Computed values

| Formula | Space group | Case | Theory | Remark | Result |
|---|---|---|---|---|---|
| rhombohedral bismuth (11-20) | - | 11.3 Å film | PBE+D3(BJ) | doubtful | density of states within about 0.2 eV of the Fermi level 0.124 states/eV per atom |
| W2MoS5Se | Cm, no. 8 | nanosheet, 2 layers | DFT (PBE) | - | calculated smallest direct gap 1.236 eV |
| indium monoselenide | R3m, no. 160 | nanosheet, 3 layers | DFT (r2SCAN) | - | ionization energy 5.7 eV |
| tetragonal Zr2Fe (101) | - | 6.3 Å film | DFT (r2SCAN) | - | surface energy 1.9 J/m² |
| ScAlN2 | P4/mmm | (110) surface, 8.6 Å film | HSEsol | - | calculated band gap 2.6 eV |
| Be2BrCl3 | Cm, no. 8 | - | r²SCAN+D3(BJ) | - | hole mass (harmonic mean over directions) 3.543 m_e; energy of mixing from BeBr2 and BeCl2 in the Ibam structure 2.464 meV/atom |
| Ru2GaAl intermetallic | P4/mmm, no. 123 | - | DFT (PBE) | doubtful: it includes the strain energy of another functional's geometry | formation energy -0.4 eV per atom |
| tantalum vanadium nitride (TaV2N3) | P-6m2, no. 187 | - | WC | - | density of states within about 0.4 eV of the Fermi level 0.171 states/eV per atom |
| Ge2Si | I4/mmm | sheet, 1 layer | DFT (LDA) | doubtful | density of states within about 0.2 eV of the Fermi level 0.433 states/eV per atom |
| orthorhombic osmium diboride | - | neutral Os-site vacancy (V_Os), 24-atom cell | DFT (r2SCAN) | - | density of states within about 0.4 eV of the Fermi level 0.220 states/eV per atom |
| aluminum antimonide | - | neutral Sb-site vacancy (V_Sb) in a sheet, 36-atom cell, Al-rich | DFT (PBEsol) | doubtful: a reported test of magnetic order or of stability may not show what is said of it | formation energy -0.3 eV |
| Mg2SnSiN4 (100) | I-4, no. 82 | 11.8 Å film | WC | - | work function 5.2 eV |
| Mo2Se3Te | P3m1, no. 156 | neutral antisite Se on the Te sublattice (Se_Te), 24-atom cell, from the pure elements | rev-vdW-DF2 | - | formation energy -0.8 eV |
| In4AlAsP3Sb | P1, no. 1 | - | DFT (PBEsol) | - | volume 26 Å³ per atom |
| Bi2Sb2SeTe5 | C2/m, no. 12 | nanosheet, 1 layer | r²SCAN+rVV10 | - | electron affinity 4.4 eV |
| cobalt monosilicide | Pnma, no. 62 | - | DFT (LDA) | - | density of states within about 0.4 eV of the Fermi level 0.546 states/eV per atom |
| YPb3 | Pm-3m | (111) surface, 17.0 Å film | DFT (PBE) | - | mean distance to the nearest neighbour 3.324 Å; distance between the film's outermost nuclei 14.33 Å; shortest distance between two atoms 3.218 Å |
| BaSr2O3 | P-3m1 | neutral Sr vacancy, 24-atom cell, from the pure elements | MACE-MPA-0 (machine-learned potential) | - | formation energy 6.5 eV |
| SiSn | P3m1, no. 156 | substitutional Ge on the Si site (Ge_Si) (next to 4 Si), 1 in 12 | DFT (LDA) | doubtful: it includes the strain energy of another functional's geometry | substitution energy -0.1 eV |
| FeAs2 | Pnnm | (010) surface, 15.0 Å film | PET-OMat-S (machine-learned potential) | - | surface energy 1.1 J/m² |
| calcium manganese silicide (CaMnSi) | P4/nmm, no. 129 | (100) face, 7.9 Å film | DFT (LDA) | - | density of states within about 0.2 eV of the Fermi level 0.731 states/eV per atom; spin polarisation near the Fermi level -1.42 %; largest spin moment on one atom 2.437 μB |
| BaPbAlTaO6 | F-43m, no. 216 | - | DFT (r2SCAN) | - | formation energy -2.9 eV per atom |
| GaAl5P4Sb2 | Cm, no. 8 | substitutional Mg on the Al site (Mg_Al) (site 3 of 5), 20% Mg | DFT (r2SCAN) | - | lattice constant a 21.58 Å; lattice constant b 3.835 Å; lattice constant c 6.798 Å; mean distance from the doped site to its 4 nearest neighbours 2.656 Å; change in volume per atom 1.064 % |
| gallium aluminum phosphide (GaAlP2) | P3m1, no. 156 | (11-20) face, 7.8 Å film | PBE0@PBE | - | ionization energy 6.5 eV |